DFT results

crystal & space group & case & functional & result \\
\hline
Sn$_2$CoCu$_4$Ag & Pmm2 & +1% equibiaxial strain in (010) & PBEsol+DMFT & largest lasting moment of a d shell in the paramagnet 0.882 μB; largest instantaneous moment of a d shell 1.570 μB; mass enhancement of the quasiparticles 1.932 \\
Mn$_2$TiTe$_6$ & P$\bar{3}$m1 & - & PBEsol+DMFT & largest lasting moment of a d shell in the paramagnet 2.955 μB; largest instantaneous moment of a d shell 3.216 μB \\